First-principles data

* Fe4Al3 [I4/mmm]: the RPA on formation and cohesion (on r2SCAN's orbitals) RPA cohesive energy 3.97 eV/atom, ACFDT-RPA formation energy -0.18 eV/atom
* WO [P-3m1]: DFT (r2SCAN) ρ 12.74 g/cm³, crystal binding energy relative to isolated atoms 6.77 eV/atom, DOS(E<sub>F</sub>) 0.294 per eV per atom
* FePb<sub>2</sub>Sb [C2/m]: r2SCAN+rVV10 formation energy per atom 0.1 eV/atom
* AsCl5 [P4/nmm], (221) surface: r2SCAN+rVV10 (remark: perhaps lowered by a distortion) surface energy per unit area 0.2 J/m²
* Co<sub>3</sub>Bi [Pmna]: r2SCAN+rVV10 (remark: the magnetic order is undecided) largest atomic magnetic moment 1.96 μ_B, volume magnetization μ<sub>0M</sub> 0.92 T, magnitude of the spin polarisation P at the Fermi energy 56 %, E(lowest non-FM order) − E(FM) 0.0 meV per magnetic atom
* K4FeTe3 [Pnma]: DFT (r2SCAN) formation energy per atom -1.0 eV/atom
* SrCaSc<sub>2</sub>O<sub>5</sub> [P2<sub>1</sub>/m]: DFT (r2SCAN) ρ 4.23 g/cm³, formation energy ΔE<sub>cp</sub> relative to the most competing phases 27 meV/atom, crystal binding energy relative to isolated atoms 6.43 eV/atom
* Cs<sub>4</sub>TiF<sub>10</sub> [C2]: GW (G0W0@r2SCAN) theoretical band gap 6.0 eV
* inverse perovskite Sr<sub>3</sub>PbO: HSE06 with spin-orbit coupling theoretical band gap 0.0 eV
* Mn<sub>7</sub>As<sub>3</sub> [Cmcm]: r2SCAN+rVV10 magnetic moment per atom 0.0 μB per atom
* Sc<sub>4</sub>ZrV<sub>2</sub>Fe<sub>8</sub> [I4<sub>1</sub>/a]: DFT (r2SCAN) cell volume per atom 15 A^3/atom
* ThCr<sub>2</sub>Si<sub>2</sub> [I4/mmm]: DFT (r2SCAN) formation energy per atom -0.6 eV/atom